DFT-HSE06 predicts that Al2TiN3 in Cmmm has an E_f of -1.37 eV/atom.